DFT results

Compound & Symmetry & System & Functional & Remark & Result \\
\hline
LaPt$_{2}$Si$_{2}$ & P4/nmm & substitutional germanium on the silicon site (GeSi) (4-fold site), 25% Ge & GGA-PBE & - & lattice constant a 4.353 Å; c lattice constant 9.922 Å; mean distance between the dopant and its 4 nearest neighbours 2.514 Å; per-atom volume change ΔV/V$_{0}$ 1.744 % \\
Sn$_{3}$Se$_{4}$S$_{2}$ & P$\bar{1}$ & 2D sheet, 1 layer & r²SCAN+D3(BJ) & - & mean nearest-neighbor separation 2.634 Å; thickness excluding van der Waals radii 3.187 Å; lattice constant a 6.520 Å; b-axis lattice constant 11.29 Å \\
W$_{2}$S$_{3}$Se & Cm & 2D sheet, 2 layers & r²SCAN+rVV10 & doubtful & electron affinity (EA) 4.48 eV \\
Ga$_{2}$AlP$_{3}$ & P3m1 & substitutional tin on the gallium site (SnGa) (site 2 of 2), 1 in 8 & LAK & doubtful: it includes the strain energy of another functional's geometry & substitution energy 2.43 eV \\
Cd$_{2}$SSe & P$\bar{4}$m2 & - & r²SCAN+rVV10 & - & calculated largest spacing between adjacent energy levels near the Fermi level 1.210 eV; calculated energy gap between occupied and unoccupied states 1.210 eV \\
Ba$_{4}$Zr$_{2}$SnPbO$_{12}$ & I4/mmm & - & GGA-PBE & - & energy relative to the composition-weighted average of Ba$_{2}$ZrPbO$_{6}$ and Ba$_{2}$ZrSnO$_{6}$ in their P4/mmm forms -1.255 meV per atom; arithmetic mean of the Voigt and Reuss shear moduli 82.19 GPa; Young's modulus E in the Hill approximation 204.8 GPa; maximum zone-centre vibrational frequency of the computational cell 741.6 cm^-1 \\
4H-SiC & - & neutral carbon vacancy defect (VC) (site 1 of 2), 32-atom cell, Si-rich & PET-MAD-S 1.6 (machine-learned potential) & - & E$_{f}$ 3.84 eV \\
Ti4AlSi3 & I4/mmm & Ta substituting for Ti, 25% Ta & GGA-PBEsol & - & lattice constant a 5.526 Å; c lattice constant 7.752 Å; mean distance between the dopant and its 12 nearest neighbours 2.755 Å; per-atom volume change ΔV/V$_{0}$ 2.164 % \\
Sb$_{3}$GaSe$_{4}$Te$_{2}$ & Cm & 2D sheet, 1 layer & LDA & doubtful & electron affinity (EA) 4.61 eV \\
rock-salt InN & Fm-3m & neutral In vacancy, 32-atom cell & PW91 & doubtful & density of states within about 0.4 eV of the Fermi energy 0.380 states/eV per atom \\
Fe$_{12}$Pt$_{3}$Pd & I4/mmm & - & GGA-PBEsol & - & lattice constant a 5.179 Å; c lattice constant 14.73 Å \\
ZrMoS4 & Pmma & - & SevenNet-0 (machine-learned potential) & doubtful: it includes the strain energy of another functional's geometry & enthalpy of formation -1.03 eV/atom \\
(110)-oriented fcc Ca surface & Fm$\bar{3}$m & 5.8 Å film & WC & - & density of states within about 0.2 eV of the Fermi energy 1.608 states/eV per atom \\
HfSnSSe$_{3}$ & P3m1 & neutral selenium vacancy defect (VSe) (site 3 of 3), 24-atom cell, from the pure elements & MACE-MPA-0+D3(BJ) (machine-learned potential) & - & E$_{f}$ 3.29 eV \\
NbWC$_{2}$ & P4/mmm & - & LAK & doubtful: it includes the strain energy of another functional's geometry & energy relative to the composition-weighted average of NbC and WC in their Fm$\bar{3}$m forms -0.085 meV per atom \\
Mg$_{2}$GaAl$_{3}$O$_{8}$ & Cm & neutral oxygen vacancy defect (VO) (site 2 of 8), 28-atom cell & GGA-PBEsol & - & average outward displacement of the defect's nearest neighbors 0.022 Å; max. displacement of host atoms 0.036 Å \\
CrNbS$_{2}$Se$_{2}$ & P2/m & - & rev-vdW-DF2 & - & volume per atom 19.5 Å³/atom \\
MgSiO$_{3}$ & - & slab cut parallel to the (100) plane, about 10 Å thick (on the ordered crystal's own axes), with Ge for the outermost Si & GGA-PBEsol & - & electron affinity (EA) 4.01 eV \\
GeSb2Se4 & R3m & - & rev-vdW-DF2 & - & volume per atom 26.0 Å³/atom \\
tetragonal GeS2 & I-42d & (110) surface, 7.9 Å film & HSE06@PBE & - & electron affinity (EA) 4.35 eV \\
AlNbO$_{4}$ & Pbcn & - & PBE0 & - & calculated VBM–CBM gap 4.99 eV \\
Co2ZrSi2 & I4/mmm & (100) surface, 7.4 Å film & SevenNet-0 (machine-learned potential) & - & surface energy σ 2.05 J/m² \\
AlH3 & Fd-3m & neutral Al vacancy, 64-atom cell, Al-rich & PET-OMat-S+D3(BJ) (machine-learned potential) & - & E$_{f}$ 6.55 eV \\
TiGeO4 & Cmmm & (010) surface, 12.9 Å film & GGA-PBE & doubtful: it includes the strain energy of another functional's geometry & surface energy σ 0.71 J/m² \\